Computed values

HSE06 gives CuZnSn2O6 (space group R3) (at 4 GPa) a net spin moment of 0.10 μB per atom.
LDA gives NaSrTa2O6 (space group #65) (biaxial ε_∥ = -2%, (001) plane) a cell volume per atom of 11.9 A^3/atom.
PBEsol predicts that MgZnSiGeO6 (space group #146) (biaxial ε_∥ = +1.5%, (0001) plane) (remark: doubtful) has a direction-averaged hole mass m_h (harmonic mean) of 3.247 m_0.
PBE predicts that In2AlPSb2 (space group #8) (biaxial ε_∥ = +1.6%, (001) plane) has an a-axis lattice constant of 14.84 angstrom, a b-axis lattice constant of 4.475 angstrom, a c of 12.33 angstrom, a ρ of 4.747 g cm⁻³, a mean nearest-neighbour (NN) spacing of 2.664 angstrom and a shortest P–neighbor distance in the first coordination shell of 2.452 angstrom.